Calculated properties

[r2SCAN+SOC] TiTaMo2 (Cmcm), (110) surface, 10.3 Å film: mean density of states in a window of roughly ±0.2 eV centred on E_F = 1.124 states/eV per atom
[N12] Ti2RuSi2 (P4/mbm), (100) surface, 9.2 Å film: mean density of states in a window of roughly ±0.2 eV centred on E_F = 0.732 states/eV per atom
[PBEsol] MgTiIrPt(100) (I-4m2), 10.3 Å film: mean density of states in a window of roughly ±0.2 eV centred on E_F = 0.774 states/eV per atom
[HSE06] ScNi₂B₂C(100) (I4/mmm), 8.4 Å film: mean density of states in a window of roughly ±0.2 eV centred on E_F = 0.462 states/eV per atom
[r2SCAN+SOC] RhPt(10-11) (R-3m), 7.0 Å film: mean density of states in a window of roughly ±0.2 eV centred on E_F = 1.599 states/eV per atom
[HISS] SrPdAl₃, slab model of the (100) surface, about 13 Å thick (remark: doubtful): mean density of states in a window of roughly ±0.2 eV centred on E_F = 0.394 states/eV per atom
[PBEsol] ZnSnSbBi (R3m): mean density of states in a window of roughly ±0.2 eV centred on E_F = 0.188 states/eV per atom, average Fermi velocity = 5.764 10⁵ m/s, VRH shear modulus G = 15.58 GPa, E_VRH = 41.61 GPa, stiffness matrix element C11 = 67.50 GPa, stiffness matrix element C12 = 37.96 GPa
[HSE12s] LaZrTe₃(001) (C2/m), 9.4 Å film: mean density of states in a window of roughly ±0.2 eV centred on E_F = 0.489 states/eV per atom